{"compound": "Ti5Ru4Ga", "space_group": "P4/mmm, no. 123", "system": "neutral ruthenium vacancy (site 2 of 2), relative to the pure elements, supercell of 40 atoms", "method": "HSE06", "remark": "doubtful: it includes the strain energy of another functional's geometry", "defect formation energy [eV]": 2.72}
{"compound": "NaTl2AlF6", "space_group": "Fm-3m, no. 225", "system": "neutral antisite thallium on the aluminum sublattice, relative to the pure elements, supercell of 40 atoms", "method": "LDA", "remark": "doubtful: it includes the strain energy of another functional's geometry", "defect formation energy [eV]": 7.71}
{"compound": "CdHg3Se3Te", "space_group": "R3m, no. 160", "system": "neutral antisite tellurium on the cadmium sublattice, relative to the pure elements, supercell of 32 atoms", "method": "AM05", "remark": "doubtful: it includes the strain energy of another functional's geometry", "defect formation energy [eV]": 2.27}
{"compound": "YPdAl5", "space_group": "P4/mmm, no. 123", "system": "neutral nitrogen interstitial, relative to the pure elements, supercell of 28 atoms", "method": "r2SCAN+SOC", "defect formation energy [eV]": -0.94}
{"compound": "SnZnGe2O6", "space_group": "R3", "system": "neutral F interstitial, 40-atom cell, from the pure elements", "method": "PBEsol", "defect formation energy [eV]": -1.60}
{"compound": "Mg14InSn", "space_group": "P4/mmm, no. 123", "system": "neutral nitrogen interstitial, relative to the pure elements, supercell of 32 atoms", "method": "r2SCAN+rVV10+SOC", "remark": "doubtful: it includes the strain energy of another functional's geometry", "defect formation energy [eV]": -1.84}
{"compound": "Ba2Mg4Sn3Sb", "space_group": "P-4m2, no. 115", "system": "neutral antimony vacancy, relative to the pure elements, supercell of 40 atoms", "method": "SevenNet-l3i5 (machine-learned potential)", "defect formation energy [eV]": 0.90}
{"compound": "BaSrMg4", "space_group": "F-43m, no. 216", "system": "neutral hydrogen interstitial, relative to the pure elements, supercell of 24 atoms", "method": "PBEsol", "defect formation energy [eV]": -0.38}